Computed values

[ωB97X-D3(BJ)] the reactant complex of the gas-phase ligand exchange Cu(dmap)2 + Al(CH3)2Cl → Cu(dmap)Cl + Al(dmap)(CH3)2, doublet; dmap: 1-dimethylamino-2-propoxide: Cu–O separation for the bond that undergoes scission in the reaction = 2.01 Å, bond order (Mayer) of the Cu–O bond broken on going from reactants to products = 0.85, Al–Cl separation for the bond that undergoes scission in the reaction = 2.23 Å, bond order (Mayer) of the Al–Cl bond broken on going from reactants to products = 0.78, r_Cu–Cl (bond formed during the reaction) = 2.65 Å, MBO(Cu–Cl) for the bond formed during the reaction = 0.28